1. M-type LuTaO4: DFT (PBE) theoretical density 9.54 g/cc, formation energy ΔEcp relative to the most competing phases 9 meV per atom, E_coh 7.34 eV/atom; vs observed: LuTaO4 (phase not stated): density 9.75 g/cm³